DFT results

Q: What does DFT (PBEsol) give for the band of the antisymmetric N-C stretch of CH3 bonded to N (the higher in wavenumber of 2 such; one mode per cell) at the reacting site after the step O-H* + SiMe2(NMe2)2 → O-SiMe(NMe2)2* + CH4 on low-cristobalite SiO₂(101) (single-silanol coverage: 4.9 nm⁻²) (1.6 nm² per periodic cell) (remark: the product may have lower forms)?
A: The average interatomic distance in the bonds that stretch is 1.444 Å.